First-principles data

| Formula | Symmetry | Method | Energy difference between the n-type and p-type doping limits [eV] |
|---|---|---|---|
| monoclinic LiSe₂Si | P2/m, no. 10 | derived from HSE06, and from the study of doping limits (r2SCAN, against HSE06's band edges) | 1.22 |
| SrLaInS4 | P21 | derived from HSE06, and from the study of doping limits (r2SCAN+rVV10, against HSE06's band edges) | 1.07 |
| orthorhombic CdGeLi₂Se₄ | Pmn2₁, no. 31 | derived from HSE06, and from the study of doping limits (r2SCAN+rVV10, against HSE06's band edges) | 1.21 |
| rhombohedral Ge₈SeTe₇ | R3m, no. 160 | derived from HSE06, and from the study of doping limits (r2SCAN+rVV10, against HSE06's band edges) | 0.56 |
| monoclinic Cd₂O₁₂PdPtSm₄ | P2₁/c, no. 14 | derived from HSE06, and from the study of doping limits (r2SCAN, against HSE06's band edges) | 1.09 |
| rhombohedral O₈Sn₂Ti₃ | R32, no. 155 | derived from HSE06, and from the study of doping limits (r2SCAN+rVV10, against HSE06's band edges) | 0.99 |
| Li2MgSiTe3Se | Pna21 | derived from HSE06, and from the study of doping limits (r2SCAN, against HSE06's band edges) | 0.58 |
| Li2HgZn2SnS6 | P-4 | derived from HSE06, and from the study of doping limits (r2SCAN, against HSE06's band edges) | 0.30 |
| monoclinic O₁₇Sr₁₂Tl₁₀ | C2/m, no. 12 | derived from HSE06, and from the study of doping limits (r2SCAN+rVV10, against HSE06's band edges) | 1.40 |
| monoclinic Cu₂In₂SSe₃ | C2, no. 5 | derived from HSE06, and from the study of doping limits (r2SCAN, against HSE06's band edges) | 1.26 |
| orthorhombic Al₂MgP₄Si | Pmn2₁, no. 31 | derived from HSE06, and from the study of doping limits (r2SCAN, against HSE06's band edges) | 1.12 |
| tetragonal Be₄IPTe₂ | I4̄2m, no. 121 | derived from HSE06, and from the study of doping limits (r2SCAN+rVV10, against HSE06's band edges) | 0.49 |
| MgSc8(SH)6Se2S8 | C2 | derived from HSE06, and from the study of doping limits (r2SCAN, against HSE06's band edges) | 0.66 |
| MgZnGa2Al2Te2Se6 | P1 | derived from HSE06, and from the study of doping limits (r2SCAN+rVV10, against HSE06's band edges) | 0.77 |
| monoclinic GeNaS₂ | P2/m, no. 10 | derived from HSE06, and from the study of doping limits (r2SCAN, against HSE06's band edges) | 1.50 |
| triclinic Al₁₇LiTe₃₂Zn₆ | P1, no. 1 | derived from HSE06, and from the study of doping limits (r2SCAN, against HSE06's band edges) | 0.41 |
| monoclinic Ag₃O₆TaZn₂ | C2/m, no. 12 | derived from HSE06, and from the study of doping limits (r2SCAN, against HSE06's band edges) | 0.98 |
| tetragonal Al₂MgTe₄ | I4̄2m, no. 121 | derived from HSE06, and from the study of doping limits (r2SCAN+rVV10, against HSE06's band edges) | 0.99 |
| orthorhombic N₅Ta₃ | - | derived from HSE06, and from the study of doping limits (r2SCAN, against HSE06's band edges) | 1.48 |
| CsGaSb4Si2Se12 | P-42c | derived from HSE06, and from the study of doping limits (r2SCAN+rVV10, against HSE06's band edges) | 0.67 |
| Li4CdGe2Te2Se5 | P1 | derived from HSE06, and from the study of doping limits (r2SCAN+rVV10, against HSE06's band edges) | 0.59 |
| Li2MgSiTe4 | I-4 | derived from HSE06, and from the study of doping limits (r2SCAN, against HSE06's band edges) | 0.71 |
| monoclinic GeLi₂MgSe₄ | P2₁, no. 4 | derived from HSE06, and from the study of doping limits (r2SCAN+rVV10, against HSE06's band edges) | 0.59 |
| orthorhombic AlMgTbTe₄ | Pnma, no. 62 | derived from HSE06, and from the study of doping limits (r2SCAN+rVV10, against HSE06's band edges) | 0.66 |
| tetragonal Cu₃In₃Mg₂S₁₆Si₄ | P4̄, no. 81 | derived from HSE06, and from the study of doping limits (r2SCAN, against HSE06's band edges) | 0.94 |
| monoclinic Ge₂Li₈Se₇Te | Pm, no. 6 | derived from HSE06, and from the study of doping limits (r2SCAN+rVV10, against HSE06's band edges) | 1.23 |
| triclinic Br₂P₂S₃SeZn₈ | P1, no. 1 | derived from HSE06, and from the study of doping limits (r2SCAN, against HSE06's band edges) | 0.60 |
| Al5Si18C20PN4 | Pm | derived from HSE06, and from the study of doping limits (r2SCAN, against HSE06's band edges) | 0.69 |
| hexagonal KS₁₄TaW₆ | P6̄, no. 174 | derived from HSE06, and from the study of doping limits (r2SCAN+rVV10, against HSE06's band edges) | 0.01 |
| Mg5Al2Te4Se4 | I-4m2 | derived from HSE06, and from the study of doping limits (r2SCAN+rVV10, against HSE06's band edges) | 1.14 |
| triclinic Ga₃MgP₅Sn | P1, no. 1 | derived from HSE06, and from the study of doping limits (r2SCAN, against HSE06's band edges) | 0.60 |
| ZnAlPSe | R3m | derived from HSE06, and from the study of doping limits (r2SCAN+rVV10, against HSE06's band edges) | 1.10 |